DFT results

HSE gives the Si self-interstitial in SrSi<sub>7</sub>N<sub>10</sub> (space group Pc, #7) a (+/0) donor level above the valence band of 3.49 eV, a (+/0) donor level below the conduction band of 1.83 eV, a (0/2-) transition level above the valence band of 4.36 eV, a (0/2-) transition level below the conduction band of 0.97 eV, a (2-/4-) transition level above the valence band of 4.77 eV and a (2-/4-) transition level below the conduction band of 0.55 eV.

r²SCAN predicts that a (001) slab of MnSiON (space group Pca2<sub>1</sub>, #29) (terminated by half a layer of O over MnN) has a work function of 3.98 eV.

r2SCAN with HSE06 band edges gives O at the P position in Ag<sub>3</sub>P<sub>11</sub> (space group Cm, #8) (site 2a: 0.81 0 0.04) a (+/-) transition level above the valence band of 0.76 eV and a (+/-) transition level below the conduction band of 0.69 eV.

r2SCAN with HSE06 band edges gives Sb at the Ga position in GaN (growth conditions most conducive to defect formation) (remark: further charges may be stable) a formation energy (E<sub>F</sub> = E<sub>g</sub>/2) of 2.96 eV.